Calculated properties

When rhombohedral HgZn₄S₃Te₂ [R3m, no. 160] is calculated with DFT-r2SCAN, the computed band gap is 0.45 eV. When a bismuth-on-germanium substitution (Bi_Ge) (site 4 of 5) in triclinic SnGe₅SeTe₅ [P1, no. 1] (1 of 10 replaced) is calculated with DFT-PBEsol, the lattice constant a is 4.177 Å, the lattice constant b is 7.267 Å, the lattice constant c is 11.44 Å, the mean distance from the doped site to its 6 nearest neighbours is 3.126 Å and the change in volume per atom is 1.720 %. When trigonal Hf₃Ta₂S₅Se₅ [P3m1, no. 156] is calculated with r2SCAN+D3(BJ), the lattice constant a is 3.586 Å and the lattice constant c is 30.27 Å. When neutral platinum on the titanium site (Pt_Ti) in orthorhombic TiMo₅PtAl [Pmm2, no. 25] (32 atoms/cell) is calculated with DFT-PBEsol, the density of states within about 0.4 eV of the Fermi level is 0.794 states/eV per atom. We ran r2SCAN+SOC on a neutral hafnium vacancy (V_Hf) in triclinic Mg₂HfGa₅ [P1̄, no. 2] (32-atom cell, chemical potentials of the pure elements) (remark: doubtful: it includes the strain energy of another functional's geometry) and found that its defect formation energy is 1.76 eV. When a (112̄0)-oriented surface of rhombohedral MnPdS₂ [R3̄m, no. 166] (t_film = 7.8 Å) is calculated with vdW-DF2 (remark: doubtful: it includes the strain energy of another functional's geometry), the surface energy is 0.54 J/m². We ran r2SCAN+SOC on an antimony-on-silicon substitution (Sb_Si) in trigonal Ti₆Ge₂Si [P31m, no. 157] (1 of 6 replaced) and found that its density of states within about 0.4 eV of the Fermi level is 0.633 states/eV per atom. When a neutral iron vacancy (V_Fe) (site 5 of 6) in monoclinic Fe₁₃Ga₉ [C2/m, no. 12] (Fe-rich limit, 44-atom supercell) is calculated with DFT-PBEsol, the defect formation energy is 0.55 eV.